First-principles data

Crystal & Symmetry & Method & Peak figure of merit with electrons at 600 K for the lattice scaled from 300 K \\
\hline
tetragonal Ge1 O4 Si1 & I$\bar{4}$ & derived from AMSET without the carriers' screening of phonons (r2SCAN's bands fitted to HSE06's, with spin-orbit coupling), and from the phonons' Boltzmann equation (r2SCAN) & 0.0199 \\